Formula & Symmetry & Functional & Mean static relative permittivity ε$_s$ & Average polar optical phonon energy ħω_po [meV] & Average phonon energy [meV] & lab value \\
\hline
In$_3$AlSb$_4$ & P$\bar{4}$3m, No. 215 & DFT (r2SCAN) & 15.2 & 24 & 17 & - \\
BaCaGa$_4$O$_8$ & Imm2, No. 44 & DFT (r2SCAN) & 11.3 & 49 & 43 & - \\
calcium metagermanate wollastonite & P$\bar{1}$, No. 2 & DFT (r2SCAN) & 7.6 & 63 & 46 & CaGeO3 (phase not stated): static permittivity 8.9 (ceramic, at 10 GHz) \\
Ca$_2$ZnN$_2$ & I4/mmm, No. 139 & DFT (r2SCAN) & 14.3 & 57 & 36 & - \\
SrZn$_2$O$_3$ & Immm, No. 71 & DFT (r2SCAN) & 21.8 & 55 & 33 & - \\
magnesium hafnate (MgHfO$_3$) & R3c, No. 161 & DFT (r2SCAN) & 15.8 & 81 & 46 & - \\
Sr2ScSbO6 & P21/c & DFT (r2SCAN) & 18.8 & 66 & 41 & Sr2ScSbO6 (tetragonal): static permittivity 12.5 (at 1 MHz) \\
schafarzikite-type MgSb$_2$O$_4$ & - & DFT (r2SCAN) & 9.0 & 56 & 42 & - \\
Ba$_2$ZnSbP & P2$_1$/m, No. 11 & DFT (r2SCAN) & 17.8 & 20 & 15 & - \\
RbNbTe$_2$ & P$\bar{6}$m2, No. 187 & DFT (r2SCAN) & 14.1 & 15 & 16 & - \\
RhAsS & Pca2$_1$, No. 29 & DFT (r2SCAN) & 19.6 & 33 & 31 & - \\
Ba$_3$Te$_2$Se & P$\bar{3}$m1, No. 164 & DFT (r2SCAN) & 11.6 & 19 & 11 & - \\
FeSi-type ruthenium monosilicide & P2$_1$3, No. 198 & DFT (r2SCAN) & 49.6 & 47 & 34 & - \\
enargite-type copper selenophosphate & - & DFT (r2SCAN) & 13.8 & 26 & 20 & - \\
Hf$_7$ZrO$_{16}$ & P1, No. 1 & DFT (r2SCAN) & 21.5 & 77 & 46 & - \\
CsAgSe4 & P212121 & DFT (r2SCAN) & 8.7 & 10 & 14 & - \\
zinc-blende ZnSe & F-43m & DFT (r2SCAN) & 9.5 & 31 & 19 & static permittivity 9.2 (300 K) \\
Sr6TiO8 & Fm-3m & DFT (r2SCAN) & 20.6 & 60 & 32 & - \\